Crystal	Symmetry	System	Theory	Remark	Result
ScCsTl2F6	I4/m	-	r2SCAN	doubtful	hole effective mass (harmonic mean over directions) 1.522 m₀
HfSn3S2Se6	P3m1	-0.8% biaxial strain in the (0001) plane	LDA	-	hole effective mass (harmonic mean over directions) 0.478 m₀; ΔE vs. the undeformed cell 1.385 meV atom⁻¹; mean in-plane stress σ∥ (positive = tensile) -1.153 GPa
MgSnO2	P4mm	-	vdW-DF	-	hole effective mass (harmonic mean over directions) 1.950 m₀
ordered W0.5Mo0.5O3	P4/n	+2% uniaxial deformation along [100], cell otherwise fixed	PBEsol	-	hole effective mass (harmonic mean over directions) 5.704 m₀; ΔE vs. the undeformed cell 1.736 meV atom⁻¹; axial stress under uniaxial loading (tensile positive) 2.490 GPa